Calculated properties

When Cs2SmReN4 in No. 11 is calculated with r2SCAN, the ρ is 6.22 g cm⁻³ and the signed distance to the hull of all other phases (positive above) is -57 meV/atom.

In experiments on GaAsO4 (hexagonal, P3121), the density is 4.2 g/cm³ (calculated from X-ray cell). When GaAsO4 in No. 14 is calculated with r2SCAN, the ρ is 6.08 g cm⁻³ and the cohesive energy (E_coh) is 4.47 eV per atom.

We ran r2SCAN on SrCaVMoO6 in P21 and found that its ρ is 5.27 g cm⁻³, its signed distance to the hull of all other phases (positive above) is 28 meV/atom, its cohesive energy (E_coh) is 5.95 eV per atom and its DOS(E_F) is 0.20 per eV per atom.

We ran r2SCAN+rVV10 on Zn2HfSe4 in I-4 and found that its ρ is 5.81 g cm⁻³, its signed distance to the hull of all other phases (positive above) is 201 meV/atom and its cohesive energy (E_coh) is 3.91 eV per atom.

When RbVTeO6 in No. 46 is calculated with r2SCAN+U, the ρ is 4.73 g cm⁻³ and the signed distance to the hull of all other phases (positive above) is -21 meV/atom.

When Sc2ReAl in No. 225 is calculated with r2SCAN, the ρ is 7.01 g cm⁻³, the signed distance to the hull of all other phases (positive above) is 122 meV/atom, the cohesive energy (E_coh) is 5.09 eV per atom and the DOS(E_F) is 0.50 per eV per atom.

We ran r2SCAN on Sc5HfTi2N8 in No. 10 and found that its ρ is 5.83 g cm⁻³, its signed distance to the hull of all other phases (positive above) is 21 meV/atom, its cohesive energy (E_coh) is 6.75 eV per atom and its DOS(E_F) is 0.21 per eV per atom.

We ran r2SCAN on NaLu3Si2O9 in No. 14 and found that its ρ is 6.52 g cm⁻³, its signed distance to the hull of all other phases (positive above) is 47 meV/atom and its cohesive energy (E_coh) is 6.64 eV per atom.

When Lu2Cu2O5 in Pna21 is calculated with r2SCAN+U, the ρ is 8.23 g cm⁻³ and the signed distance to the hull of all other phases (positive above) is 21 meV/atom.

When TlCuO in No. 87 is calculated with r2SCAN+U, the ρ is 7.83 g cm⁻³ and the signed distance to the hull of all other phases (positive above) is 17 meV/atom.

We ran r2SCAN on Na4MgHgF8 in F-43m and found that its ρ is 3.99 g cm⁻³, its signed distance to the hull of all other phases (positive above) is 73 meV/atom and its cohesive energy (E_coh) is 3.76 eV per atom.

When MgGeSb2 in I-42d is calculated with r2SCAN+rVV10, the ρ is 4.55 g cm⁻³, the signed distance to the hull of all other phases (positive above) is 94 meV/atom and the cohesive energy (E_coh) is 2.98 eV per atom.

We ran r2SCAN on ScGeAsO6 in No. 149 and found that its ρ is 5.18 g cm⁻³, its signed distance to the hull of all other phases (positive above) is 21 meV/atom and its cohesive energy (E_coh) is 5.32 eV per atom.

We ran r2SCAN on CsW3Br3Cl4 in No. 146 and found that its ρ is 5.15 g cm⁻³, its signed distance to the hull of all other phases (positive above) is 23 meV/atom and its cohesive energy (E_coh) is 4.12 eV per atom.

We ran PBEsol on Ag3In8Ga in No. 5 and found that its ρ is 7.97 g cm⁻³, its signed distance to the hull of all other phases (positive above) is 14 meV/atom and its DOS(E_F) is 0.32 per eV per atom.

We ran r2SCAN+rVV10 on NH3OF4 in No. 1 and found that its ρ is 1.88 g cm⁻³, its signed distance to the hull of all other phases (positive above) is -10 meV/atom and its cohesive energy (E_coh) is 3.32 eV per atom.

When Zr3Zn in No. 129 is calculated with r2SCAN, the ρ is 6.68 g cm⁻³, the signed distance to the hull of all other phases (positive above) is 28 meV/atom, the cohesive energy (E_coh) is 4.76 eV per atom and the DOS(E_F) is 0.97 per eV per atom.

As measured, BeP2 (phase not stated) has a density of 2.49 g/cm³. When BeP2 in No. 141 is calculated with r2SCAN+rVV10, the ρ is 2.52 g cm⁻³, the cohesive energy (E_coh) is 4.00 eV per atom and the DOS(E_F) is 0.01 per eV per atom.

We ran r2SCAN on Li4Au2InSn in No. 123 and found that its ρ is 8.30 g cm⁻³, its signed distance to the hull of all other phases (positive above) is 99 meV/atom, its cohesive energy (E_coh) is 2.79 eV per atom and its DOS(E_F) is 0.28 per eV per atom.

We ran r2SCAN+D4 on VGaSi in No. 63 and found that its ρ is 6.15 g cm⁻³, its signed distance to the hull of all other phases (positive above) is 87 meV/atom and its DOS(E_F) is 0.34 per eV per atom.

We ran r2SCAN on GaAl2C in No. 164 and found that its ρ is 3.66 g cm⁻³, its signed distance to the hull of all other phases (positive above) is 93 meV/atom, its cohesive energy (E_coh) is 4.44 eV per atom and its DOS(E_F) is 0.13 per eV per atom.

When HfWRe2N6 in Cmcm is calculated with r2SCAN, the ρ is 12.01 g cm⁻³, the signed distance to the hull of all other phases (positive above) is -121 meV/atom and the cohesive energy (E_coh) is 6.59 eV per atom.

As measured, PbMoO4 (tetragonal, I41/a) has a density of 6.7 g/cm³ (298 K). When PbMoO4 in No. 14 is calculated with r2SCAN, the ρ is 7.29 g cm⁻³, the signed distance to the hull of all other phases (positive above) is 56 meV/atom and the cohesive energy (E_coh) is 5.22 eV per atom.

When Ti5Si3C in No. 193 is calculated with r2SCAN, the ρ is 4.50 g cm⁻³, the signed distance to the hull of all other phases (positive above) is -9 meV/atom, the cohesive energy (E_coh) is 5.87 eV per atom and the DOS(E_F) is 0.56 per eV per atom.

We ran r2SCAN+U on Ni11O12 in No. 12 and found that its ρ is 6.46 g cm⁻³, its signed distance to the hull of all other phases (positive above) is 28 meV/atom and its DOS(E_F) is 0.10 per eV per atom.

When MoO3 (molybdite, orthorhombic, Pnma) is measured, the density is 4.692 g/cm³ (294 K). When MoO3 in No. 40 is calculated with r2SCAN+U, the ρ is 3.76 g cm⁻³.

When Cs6BeBi2Te in No. 166 is calculated with r2SCAN+rVV10, the ρ is 4.21 g cm⁻³, the signed distance to the hull of all other phases (positive above) is 39 meV/atom and the cohesive energy (E_coh) is 2.28 eV per atom.

We ran r2SCAN on ScSnSbO6 in No. 65 and found that its ρ is 5.88 g cm⁻³, its signed distance to the hull of all other phases (positive above) is 19 meV/atom and its cohesive energy (E_coh) is 5.29 eV per atom.

When Ti2InC (P63/mmc) is measured, the density is 6.2 g/cm³ (theoretical density from lattice parameters). When Ti2InC MAX phase is calculated with r2SCAN, the ρ is 6.16 g cm⁻³, the signed distance to the hull of all other phases (positive above) is -42 meV/atom, the cohesive energy (E_coh) is 5.64 eV per atom and the DOS(E_F) is 0.28 per eV per atom.

When ZrNb11N in P4/mmm (no spin) is calculated with r2SCAN, the ρ is 8.32 g cm⁻³, the cohesive energy (E_coh) is 6.53 eV per atom and the DOS(E_F) is 1.096 per eV per atom.

We ran r2SCAN on RbBaBiInO6 in No. 216 and found that its ρ is 6.97 g cm⁻³, its signed distance to the hull of all other phases (positive above) is 129 meV/atom, its cohesive energy (E_coh) is 4.05 eV per atom and its DOS(E_F) is 0.44 per eV per atom.

When Lu2ZnS4 in No. 166 is calculated with r2SCAN, the ρ is 5.73 g cm⁻³, the signed distance to the hull of all other phases (positive above) is 21 meV/atom and the cohesive energy (E_coh) is 5.06 eV per atom.